Ge3Te2Se (P-3m1), (10-12) surface | r2SCAN+rVV10 | γ_surf 0.33 J/m^2
(0001) BaLaY3Si3O13 surface (No. 147) | r²SCAN (remark: may be polar) | γ_surf 1.39 J/m^2
(10-2) Ga2OF4 surface (No. 14) | r²SCAN | γ_surf 0.56 J/m^2
(21-30) Bi2S3 surface (No. 186) | r2SCAN+rVV10 (remark: perhaps lowered by a distortion) | γ_surf 0.51 J/m^2
(31-2) NaCa2Y2AsS4 surface (No. 12) | r2SCAN+rVV10 | γ_surf 0.65 J/m^2
(110) TlI2 surface (No. 14) | r2SCAN+rVV10 | γ_surf 0.19 J/m^2
ReRuAl (P4mm), (102) surface | GGA-PBEsol | γ_surf 2.88 J/m^2
(213) BeZnSnGeAs4 surface (No. 82) | r²SCAN (remark: may be polar) | γ_surf 0.86 J/m^2